Calculated properties

PET-OMat-S (machine-learned potential) predicts that trigonal AsGaIn5P5 (P3m1) ((11-20) plane strained biaxially by +2%) has an E_strain of 7.705 meV/atom and an average in-plane stress (σ_xx + σ_yy)/2 (tensile > 0) of 2.310 GPa.
r²SCAN predicts that rhombohedral ordered Sn0.2Si0.3Ge0.5 (R3m) (+2.25% shear deformation between [0001] and [1-100]) has an E_strain of 1.624 meV/atom and a τ_shear of 0.957 GPa.
r²SCAN predicts that monoclinic ordered TaSi0.5Ge1.5 (Cm) has a mean Ta-site bond distance (CN = 10) of 2.756 Å.
r²SCAN predicts that Sc3Zr2TiCo6 (Cmmm) (-1.2% biaxial strain in the (001) plane) (remark: doubtful) has a mean atomic volume of 15.3 Å³ per atom.
GGA-PBEsol gives monoclinic K2Ni2S4Sr (C2/m) an enthalpy of formation of -0.99 eV per atom.
HSE gives orthorhombic AlGaLaY (Amm2) a transverse wave speed c_T in a polycrystalline solid of 2.687 km s⁻¹ and a Debye temperature derived from elastic moduli of 295.3 K.
vdW-DF3-opt2 predicts that tetragonal CaY4 (I4/m) has a mean density of states in a window of roughly ±0.2 eV centred on E_F of 1.645 states/eV per atom.
r²SCAN predicts that hexagonal HIOSr (P6_3mc) ((0001) plane strained biaxially by -2%) has a lattice constant a of 4.192 Å, a cell length c of 11.63 Å, a ρ of 4.345 g/cc, a mean NN distance of 1.875 Å, a shortest center-to-vertex distance in the I coordination polyhedron of 3.065 Å and a longest I–X distance (X = first-shell neighbor) of 3.829 Å.
TASK predicts that stannite-type CuInMn2Se4 (I-42m) ((001) plane strained biaxially by -2.25%) has a net spin moment of 0.00 Bohr magnetons per atom.
PBE0-1/3 predicts that orthorhombic CdHg2S2Se (Cmc2_1) has a calculated bandgap energy of 2.07 eV.
rev-vdW-DF2 predicts that tetragonal BiIn4Ni (P4/mmm) has a mean density of states in a window of roughly ±0.2 eV centred on E_F of 0.427 states/eV per atom.
HSE gives orthorhombic GaPdY2 (Amm2) a mean density of states in a window of roughly ±0.2 eV centred on E_F of 0.549 states/eV per atom and an average electron speed at the Fermi level of 3.903 10⁵ m/s.
HSE predicts that tetragonal MgPdPt4Sb (P4/mmm) has a mean density of states in a window of roughly ±0.2 eV centred on E_F of 0.294 states/eV per atom, a polycrystalline shear modulus in the Voigt-Reuss-Hill approximation of 73.65 GPa, an E_VRH of 194.6 GPa, a C11 of 252.3 GPa, a C12 of 147.3 GPa and a C13 of 146.4 GPa.
MS-PBEl gives trigonal CsF6KZr (P312) an enthalpy of formation of -3.36 eV per atom.
GGA-PBEsol gives tetragonal Hf2NiTi (P4mm) a C13 of 109.6 GPa, a C33 of 167.1 GPa, a C44 of 66.97 GPa, a Drude plasma energy ħω_p averaged over directions of 3.790 eV, a Drude plasma frequency for light polarized in the basal plane of 3.886 eV and an unscreened plasma frequency along c of 3.590 eV.
N12-SX gives trigonal F6MoSr (P312) ((11-20) plane strained biaxially by +0.8%) a net spin moment of 0.25 Bohr magnetons per atom.
r²SCAN predicts that monoclinic CaGeHfO5 (C2/c) (+3% biaxial strain parallel to (001), zero out-of-plane strain) has an E_strain of 19.55 meV/atom and an average in-plane stress (σ_xx + σ_yy)/2 (tensile > 0) of 7.336 GPa.
r²SCAN+SOC gives In4Co4BiSb3 (P-43m) (+2% uniaxial strain along [110]) a mean atomic volume of 19.9 Å³ per atom.
GGA-PBEsol predicts that tetragonal ordered InP0.25Sb0.75 (P-4m2) (remark: doubtful: two programs disagree under PBEsol) has an average lattice thermal conductivity at 300 K of 8.416 W m-1 K-1, a basal-plane (⊥ c) lattice thermal conductivity at T = 300 K of 9.088 W m-1 K-1, a c-axis lattice thermal conductivity at 300 K of 7.072 W m-1 K-1 and a directionally averaged lattice thermal conductivity at 300 K without isotope scattering of 8.455 W m-1 K-1.
MACE-MPA-0 (machine-learned potential) gives tetragonal BeO2Rb2 (I4/mmm) a polycrystalline shear modulus in the Voigt-Reuss-Hill approximation of 8.17 GPa, an E_VRH of 21.93 GPa, a C11 of 36.42 GPa, a C12 of 13.35 GPa, a C13 of 15.53 GPa and a C33 of 49.84 GPa.
SevenNet-l3i5 (machine-learned potential) predicts that orthorhombic CGe5 (Imm2) (remark: doubtful: it relaxed to a cell whose proportions differ from the given one's by over 8%) has a mean atomic volume of 19.2 Å³ per atom.
SevenNet-l3i5 (machine-learned potential) predicts that tetragonal Cl2ORb4 (I4/mmm) has a softest optical mode frequency at q = 0 (negative if unstable) of 13.13 cm^-1.
DD-RSH-CAM gives rhombohedral B2CaGa2O7 (R32) a calculated bandgap energy of 8.48 eV.
PBEsol+DMFT predicts that VAl (Cmmm) has a largest paramagnetic-state d-shell local moment at long times of 0.276 Bohr magnetons, a highest instantaneous on-site magnetic moment of the d electrons of 1.877 Bohr magnetons and a mass enhancement m*/m of 1.329.